Simulation summary

compound; symmetry; system; theory; remark; magnetic moment [μB/atom]; measured
V₃C₂F; No. 115; (001) biaxial strain, ε = +2.4%; PBE; -; 0.32; -
Ti₂TaVO₈; No. 25; [100], [001] shear strain component = +4.5%; PBE; -; 0.13; -
ordered CoGe₀.₄Si₀.₆; No. 123; (001) biaxial strain, ε = +1%; PW91; -; 0.31; -
Sr₂TiMnSe₆; No. 225; -; TPSS; -; 0.37; -
Cu3Au-type PtNi₃; -; -; LDA; -; 0.52; "saturation moment per atom 0.38 μB (Cu3Au type (L1_2), ordered, annealed, ordered; extrapolated to 0 K)"
LiCu₂CrO₃; No. 136; -; PBE+U; -; 0.43; -
gamma-Fe2SiO4; Fd-3m; on the lattice of Pd2SiO4; PBEsol; -; 1.14; -
CoAg₂Cu; No. 10; -; PBEsol; -; 0.38; -
Mn4InAlB4; Cmmm; +2.25% shear strain between [001] and [100]; PBEsol; -; 0.10; -
NaLaRu₂O₆; No. 123; -; r2SCAN; doubtful; 0.40; -
Fe₃GaO₆; No. 146; (0001) biaxial strain, ε = -1%; PBE; -; 0.50; -
Ni₃SO₆; No. 146; -; r2SCAN+rVV10; not the ground state; 0.60; -
Sr₆Mn₂Rh₃O₁₅; No. 155; -; r2SCAN; -; 0.04; -
MnS; No. 225; at p = 2 GPa; r2SCAN; -; 2.30; -
TbNiSb; F-43m; -; LDA; -; 2.00; -
Ru₂PtNi₉; No. 123; -; WC; -; 0.55; -
Mn₃Si; No. 221; -; PW91; -; 1.31; -
ScNiBi; No. 216; same cell size and shape as YNiBi; HSE06; -; 0.00; -
Fe₂AsCl; -; sheet, uniaxial Δa/a_0 = +1.6%, with a the shortest lattice vector; PBE; -; 1.20; -
WReS₄; No. 187; -; PW91; -; 0.09; -
L12 Ni₃Mn; -; -; PBE; -; 1.18; saturation moment per atom 1.1 μB (Cu3Au type, 0 K, ordered)
RbMnTe₂; No. 119; +3% equibiaxial strain in (100), other strain components zero; PBEsol; -; 1.00; -
TiInP₂; No. 123; same cell size and shape as ScInP₂; PBEsol; -; 0.00; -
IrNi₂Cu; No. 123; -; PBE; -; 0.40; -
EuSnN₂; No. 156; -; PBE; -; 1.66; -
Y₂MnFeO₆; No. 187; at p = 4 GPa; PBEsol; not the ground state; 0.80; -
CoAgGa; No. 156; AFM, alternating (10-10) planes; PBE; -; 0.00; -
rutile MoO2; P42/mnm; -; PBEsol; -; 0.62; -
TiVO₄; No. 47; -; PBE; -; 0.17; -
Fe₂RuPd₂Ni₃; No. 25; -; LAK; -; 1.38; -
Sr3ZnFe2O6; P4/mmm; -; LDA; -; 0.44; -
Co₂NiCu; No. 8; -; r2SCAN; -; 1.06; -